DFT results

crystal  space group  case  lab value  theory  ionization energy [eV]
BiCuBaTe₃ (010)  P2₁/m  d_slab = 13.2 Å  -  WC  4.15
Nb2RuTe4  C2/m  (110) surface, 10.6 Å film  -  HSE06 hybrid DFT  4.94
BiKTe₂ (112̄0)  R3̄m  d_slab = 9.0 Å  -  HSE06 hybrid DFT  4.96
AgBSe₂  P1̄  isolated sheet, 1-layer slab  -  r2SCAN+rVV10  5.82
GaCsCl₃ (010)  P1̄  d_slab = 6.6 Å  -  PBEsol+D3(BJ)  5.86
Hf₂S₃Te  Pm  isolated sheet, 1-layer slab  -  HSE06+D3  5.35
SnCd₂GeP₄ (100)  I4̄  d_slab = 5.8 Å  -  HSE06 hybrid DFT  5.09
ScInCrF6  C2  (100) surface, 5.8 Å film  -  DFT (PBEsol)  4.13
Al6TeSe5  -  sheet  -  WC  5.27
ramsdellite titanium(IV) oxide (100)  -  d_slab = 18.8 Å  TiO2 (anatase, I41/amd): ionisation energy = 7.3 eV (valence band maximum relative to vacuum)  OFR2  7.76
Ag2SO3  P21/c  (001) surface, 14.1 Å film  -  WC  5.92
CuMgAs  -  slab model of the (112̄0) surface, approximately 8 Å thick, indexed in the ordered unit cell, with Hg on the outermost Mg sites  -  DFT (PBEsol)  4.74
MgLa2MnO6  R-3  (11-20) surface, 11.0 Å film  -  r2SCAN+rVV10  6.02
RbCdIrCl6  P312  (11-20) surface, 13.0 Å film  -  HSE06 hybrid DFT  7.21
TlK₂Br₃ (010)  Immm  d_slab = 9.8 Å  -  HSE06 hybrid DFT  6.22
TlBaAs (112̄0)  P3m1  d_slab = 11.5 Å  -  HISS+SOC  3.74